{"compound": "AlBNP", "space_group": "R3m", "system": "neutral vacant nitrogen site (Vac_{N}), 28-atom cell, from the pure elements", "method": "DFT (LDA)", "remark": "doubtful: it includes the strain energy of another functional's geometry", "energy of formation [eV]": 5.4}